Nb/4H-SiC(000-1) stack by r2SCAN with HSE06 band edges (remark: this method failed its lab check) -> φ$_{Bn}$ 0.88 eV, φ$_{Bp}$ 2.25 eV